DFT results

- C2GaTi3 (space group P6_3/mmc): anisotropic Eliashberg theory in r2SCAN superconducting temperature by anisotropic Eliashberg theory in r2SCAN, with any correction for spin-orbit coupling 0.0 K
- B4RuV (space group Pmmn): DFT (r2SCAN) bulk modulus 282 GPa
- AgSScSe (space group R3m): r2SCAN+rVV10 bulk modulus 77 GPa
- BaGa2O10Sc2Sr3 (space group P2_1): hybrid DFT (HSE06) lattice thermal conductivity in HSE06 at 300 K in the best direction 2.59 W/(m K)